First-principles data

Task: estimate the HSE06-D3(BJ)//r2SCAN+rVV10 result for the reaction O-SiH2(NEt2)* + O → O-SiH2(NEtCHMe)* + OH (hydrogen abstraction by a radical; following O-H* + SiH2(NEt2)2 → O-SiH2(NEt2)* + HNEt2; the grafted Si is bonded to one O of the surface) on α-cristobalite SiO2(101) with 4.9 single silanols per nm² (1.63 nm² cell).
Answer: calculated gap of the thin slab with its surface states (before the step) 6.03 eV, highest occupied level of the slab (before the step, relative to vacuum) -6.90 eV, lowest unoccupied level of the slab (before the step, relative to vacuum) -0.88 eV, calculated gap of the thin slab with its surface states (after the step, with any gaseous product gone) 2.73 eV, highest occupied level of the slab (after the step, with any gaseous product gone, relative to vacuum) -4.34 eV and lowest unoccupied level of the slab (after the step, with any gaseous product gone, relative to vacuum) -1.61 eV

Task: estimate the HSE06 hybrid DFT result for a zinc-on-aluminum substitution paired with an yttrium-on-aluminum substitution in sapphire (alumina) (charge 0, spin 1/2, about C1 symmetry, nucleus: Al with 6 O at 1.84 to 1.98 Å, 1.87 Å from the atom with the most spin) (remark: the isotropic part lacks core polarization).
Answer: isotropic ²⁷Al hyperfine coupling a -19.4 MHz and axial ²⁷Al hyperfine coupling b (A∥ = a + 2b) 0.96 MHz

Q: What does r2SCAN meta-GGA give for bromine-doped cubic ZnS (space group F-43m), 3.12% S-site substitution, 8.0×10²⁰ cm⁻³ (periodic array of neutral dopants, at the undoped r2SCAN lattice, no spin-orbit coupling) (remark: not checked against measurements; the sampled k-points may miss some valleys)?
A: The Fermi level above the conduction band edge (undoped host with as many electrons in jellium) is 1.013 eV.

Task: estimate the r2SCAN meta-GGA result for an O atom (bonded to 1 In and 2 Zn at 1.89 to 2.09 Å) in amorphous indium gallium zinc oxide with an atomic ratio of In:Ga:Zn = 1:1:4 (defect-free, quenched sample 5) (remark: such values missed their lab check; a learned potential made the glass).
Answer: quadrupole coupling C_Q of ¹⁷O 2.20 MHz and field-gradient asymmetry η 0.28

Q: What does r2SCAN meta-GGA give for B_Si at the Σ5 (210)[001] STGB in diamond-cubic Si (substituting for Si on the boundary plane, charge 0, one solute atom per 0.99 nm²) (remark: not checked against measurements; a carrier is delocalized, so it depends on the cell's size)?
A: The segregation energy from a substitutional site in bulk Si (negative if bound) is 0.13 eV.

Task: estimate the HSE06 hybrid DFT result for Ca on In's site in ZnInGaO4 (space group R3m).
Answer: displacement of the Ca atom from the lattice site (charge +1) 0.07 Å

Q: What does r2SCAN on HSE06 geometries give for a nitrogen-on-oxygen substitution paired with a nitrogen-on-oxygen substitution in orthorhombic hafnium oxide (HfO$_{2}$) (space group Pca2$_{1}$, No. 29) (charge -1, spin 1/2, on the O site with 3 Hf at a mean 2.10 Å and the O site with 4 Hf at a mean 2.18 Å, about C1 symmetry, nucleus: N with 4 Hf at 2.08 to 2.17 Å, part of the defect, 2.77 Å from the atom with the most spin) (remark: this charge is never the stable one; the electron may be partly the host's own)?
A: The quadrupole coupling eQVzz/h of ¹⁴N is 1.23 MHz and the net spin on the atom (in its Voronoi cell) is 0.071 electrons.

Task: estimate the HSE06 hybrid DFT result for a manganese-on-hafnium substitution in hafnon (hafnium silicate) (charge 0, spin 3/2, about C2v symmetry, nucleus: Si with 4 O at 1.63 to 1.64 Å, 3.68 Å from the atom with the most spin, mean of 2 alike).
Answer: net spin on the atom (in its Voronoi cell) 0.003 electrons, net s spin on the atom (in its PAW sphere) 0.001 electrons and net p spin on the atom (in its PAW sphere) 0.001 electrons

Task: estimate the r2SCAN on HSE06 geometries result for a fluorine-on-oxygen substitution paired with a carbon-on-oxygen substitution in bixbyite indium oxide (charge 0, spin 1/2, about C1 symmetry, nucleus: In with 5 O at 2.18 to 2.21 Å and 1 C at 2.33 Å, 2.33 Å from the atom with the most spin) (remark: this charge is never the stable one).
Answer: quadrupole coupling eQVzz/h of ¹¹⁵In 148 MHz and net spin on the atom (in its Voronoi cell) 0.051 electrons

Q: What does DD-PBE0 on r2SCAN geometries give for an extra Y atom in fluorosilicate glass (SiOF) with 7% F (charge +1, mean over cells) (remark: not checked against measurements; the glass is a bond-switching model; a lower path may be missing; charge or spin leaves the guest in some cells; an electronic state is unsure)?
A: The barrier to migrate 10 Å from its lowest site is 3.08 eV.

Q: What does r2SCAN molecular dynamics give for one impact of a neutral 25 eV Ar atom on clean monoclinic ZrO$_{2}$(-111) surface (incident along the normal, aimed at a point 0.1 Å from the highest Zr atom, on a line that passes 1.71 Å from O at the top and 0.10 Å from Zr 0.9 Å below the top, slab at 0 K) (remark: one trajectory, not a mean)?
A: The greatest depth of the Ar (below the host's highest atom, negative above it) is -0.58 Å, the closest approach of the projectile to any O atom is 2.03 Å, the closest approach of the projectile to any Zr atom is 1.60 Å, the greatest recoil energy of any of the slab's O atoms is 3.19 eV and the greatest recoil energy of any of the slab's Zr atoms is 14.68 eV.

Task: estimate the PBEsol on rescaled r2SCAN geometries result for a free-standing 0.66 nm thick (112) film of NbP (space group I41md) (6 atomic layers, unlike faces with the top one Nb-terminated, with 3.4 F atoms/nm² adsorbed in an ordered layer on the top face) (remark: this method missed its lab check on elements' work functions).
Answer: work function (mean of the top and bottom faces) 4.52 eV

Q: What does r2SCAN on HSE06 geometries give for B on Ga's site next to Mg on Ga's site in wurtzite GaN (space group P63mc) (charge 0, spin 1/2, about C1 symmetry, nucleus: N with 3 Ga at 1.93 to 1.94 Å, with the most spin) (remark: in a test radical the isotropic part was over 25% off the all-electron value)?
A: The isotropic ¹⁴N hyperfine coupling a is 55.3 MHz and the axial ¹⁴N hyperfine coupling b (A∥ = a + 2b) is 36.5 MHz.

Task: estimate the rev-vdW-DF2 with spin-orbit coupling result for a bilayer of α-In2Se3-type Al2Te3 (fourfold side down) on α-In2Se3-type Al2Te3 (fourfold side up) in AcBbA CbBaC stacking (sites lettered from the bottom, anions in capitals) (remark: not checked against measurements).
Answer: valence band maximum relative to the vacuum above (at Γ) -5.639 eV, share of the valence band maximum on layer 1 from the bottom 50 %, share of the valence band maximum on layer 2 from the bottom 50 %, conduction band minimum relative to the vacuum above (at 0.96 of the way from Γ to M) -4.926 eV, share of the conduction band minimum on layer 1 from the bottom 50 % and share of the conduction band minimum on layer 2 from the bottom 50 %

Q: What does RPBE on r2SCAN geometries give for vacancy-mediated migration of indium in hexagonal niobium nitride (NbN) (space group P-6m2, No. 187) (on Nb's site, paired with a vacancy of Nb) (remark: not checked against measurements; activation energies built on it missed their lab check)?
A: The migration barrier (within the (001) plane) is 2.95 eV, the upper bound on the migration barrier (in all three dimensions) is 3.19 eV and the top of the highest hop in which the guest moves (above the lowest guest-vacancy pair) is 1.29 eV.

Q: What does optB88-vdW//rev-vdW-DF2 give for Co(CO)$_{2}$(NO)* → Co(CO)$_{2}$* + NO* on Co(0001) (remark: this method puts whole depositions too far uphill; a ligand is bound by another atom than usual)?
A: The reaction energy (each species adsorbed separately) is -0.17 eV.